First-principles data

When C$_6$H$_{12}$Se$_2$ (P$\bar{1}$, no. 2) is calculated with r²SCAN+D3(BJ) (remark: doubtful), the directional harmonic mean hole mass ⟨1/m$_h$*⟩⁻¹ is 4.101 m0.
When SnZnSeTe (P63mc) is calculated with rev-vdW-DF2, the directional harmonic mean hole mass ⟨1/m$_h$*⟩⁻¹ is 0.237 m0.
When NiAs-type MgTe (P6$_3$/mmc, no. 194) (-0.5% uniaxial strain parallel to [1$\bar{1}$00]) is calculated with LDA, the directional harmonic mean hole mass ⟨1/m$_h$*⟩⁻¹ is 0.282 m0, the total energy per atom referenced to zero strain is 0.135 meV atom⁻¹ and the axial stress under uniaxial loading (tensile positive) is -0.311 GPa.
We ran LDA on MgCdZnSe3 (P63mc) (at 6 GPa) and found that its directional harmonic mean hole mass ⟨1/m$_h$*⟩⁻¹ is 0.348 m0.
When thortveitite-type Mg2As2O7 (C2/m) (+1% uniaxial strain along [010]) is calculated with PBEsol, the directional harmonic mean hole mass ⟨1/m$_h$*⟩⁻¹ is 1.354 m0, the median of the energy distribution of optical transitions is 9.735 eV, the total energy per atom referenced to zero strain is 0.295 meV atom⁻¹ and the axial stress under uniaxial loading (tensile positive) is 0.938 GPa.
When Ba4AsTe2I (I4/mmm) (on the lattice of Ba4SbTe2I) is calculated with mBEEF, the directional harmonic mean hole mass ⟨1/m$_h$*⟩⁻¹ is 0.694 m0.
We ran PBEsol on β-Y$_2$NCl$_3$ (C2/m, no. 12) (-1.2% uniaxial strain parallel to [010]) and found that its directional harmonic mean hole mass ⟨1/m$_h$*⟩⁻¹ is 2.458 m0, its total energy per atom referenced to zero strain is 0.923 meV atom⁻¹ and its axial stress under uniaxial loading (tensile positive) is -1.083 GPa.
When BiCrCl$_6$ (C2, no. 5) (using the BiCrBr$_6$ cell parameters) is calculated with r²SCAN+rVV10, the directional harmonic mean hole mass ⟨1/m$_h$*⟩⁻¹ is 4.006 m0 and the largest local magnetic moment (spin contribution) is 2.830 μ_B.
We ran PBEsol on Ba$_3$SrSn$_2$O$_8$ (Amm2, no. 38) (remark: doubtful) and found that its directional harmonic mean hole mass ⟨1/m$_h$*⟩⁻¹ is 1.413 m0.
When Ag$_2$CuPO$_4$ (P1, no. 1) (+1.6% uniaxial strain parallel to [001]) is calculated with LAK, the directional harmonic mean hole mass ⟨1/m$_h$*⟩⁻¹ is 2.868 m0.
When TlLi$_2$BiCl$_6$ (R$\bar{3}$, no. 148) (0.5 GPa) is calculated with PBEsol, the directional harmonic mean hole mass ⟨1/m$_h$*⟩⁻¹ is 0.730 m0.
When RbSbTe2 (R3m) is calculated with vdW-DF2, the directional harmonic mean hole mass ⟨1/m$_h$*⟩⁻¹ is 1.366 m0, the Hill shear modulus is 12.51 GPa, the E$_{VRH}$ is 31.92 GPa, the elastic stiffness c11 is 39.22 GPa and the elastic stiffness c12 is 15.37 GPa.